Computed values

formula & space group & theory & result \\
\hline
cesium cobalt protactinium oxide CsCo$_{2}$PaO$_{6}$ & Cmcm & r²SCAN+U & volume 17.9 Å³ per atom \\
La-Co-Rh compound La$_{4}$CoRh & C2/m & r2SCAN meta-GGA & elastic constant (C46) 5.4 GPa \\
In-Sn compound In$_{5}$Sn$_{7}$ & Pmm2 & r2SCAN meta-GGA & reflectance (450 nm) 88 %; reflectance (550 nm) 88 %; reflectance (633 nm) 87 %; reflectance (650 nm) 87 % \\
potassium sodium chromium chloride K$_{3}$NaCr$_{2}$Cl$_{9}$ & P$\bar{3}$m1 & r²SCAN+U+rVV10 & nearest neighbours (Cr–Cl) 2.36 Å; nearest neighbours (Na–Cl) 2.62 Å; nearest neighbours (K–Cl) 3.46 Å \\
yttrium silver tin sulfide YAgSnS$_{3}$ & P2$_{1}$/m & r²SCAN shifted to the HSE06 gap & refractive index at 589 nm (at 6° from c) 3.26; refractive index at 589 nm (along b) 3.43; refractive index at 589 nm (nearly perpendicular to the bc plane) 3.67 \\
CdRbAsO$_{4}$ & P2$_{1}$/m & r2SCAN meta-GGA & volume 16.9 Å³ per atom \\
Sr-Pd-Pt compound SrPdPt$_{4}$ & P$\bar{6}$m2 & r2SCAN meta-GGA & nearest neighbours (Pd–Pt) 2.69 Å; nearest neighbours (Pt–Pt) 2.69 Å; nearest neighbours (Sr–Pd) 3.13 Å \\
Sr-In-Ga compound Sr$_{3}$In$_{7}$Ga$_{2}$ & Cmmm & r2SCAN meta-GGA & wavelength (dip in reflectance) 390 nm; reflectance (dip in reflectance) 59 % \\
Pd7SnSe2 & I4/mmm & r2SCAN meta-GGA & interband ε2 (3 eV) 8.8; interband ε2 (5 eV) 5.4 \\
holmium nickel silicide HoNiSi$_{2}$ & Cmcm & r2SCAN meta-GGA & states at the Fermi level per eV per atom of its element (Ho 5d) 0.46; states at the Fermi level per eV per atom of its element (Ni 3d) 0.31; states at the Fermi level per eV per atom of its element (Si 3p) 0.19 \\
thallium zinc chromium chloride TlZnCrCl$_{6}$ & P312 & r²SCAN+U+rVV10 & field gradient Vzz (Cr) 0.162 ×10²¹ V/m²; field gradient's asymmetry (Cr) 0.00; quadrupole coupling size (Cr) 0.587 MHz; highest NQR line (Cr) 0.294 MHz; field gradient Vzz (Cl) -10.9 ×10²¹ V/m²; field gradient's asymmetry (Cl) 0.73 \\
zinc gallium arsenide ZnGa$_{3}$As$_{4}$ & I$\bar{4}$2m & r2SCAN meta-GGA & colour CIELAB (L*) 55; colour CIELAB (a*) -5; colour CIELAB (b*) -14; colour CIELAB (C*) 15 \\